tetragonal CaZr2Ir3 (P4/mmm) was studied in r2SCAN meta-GGA, where its mean Bader charge (Ca) equals 1.34 e, its mean Bader charge (Zr) equals 1.78 e and its mean Bader charge (Ir) equals -1.63 e.